monoclinic GeBi2S2Te2 (Cm) by r²SCAN -> volumetric mass density 6.069 g/cc, mean distance to the closest neighbouring atom 2.626 angstrom, cell parameter a 13.59 angstrom, unit-cell edge length b 5.928 angstrom, c lattice constant 12.08 angstrom, conventional-cell β 114.4 degrees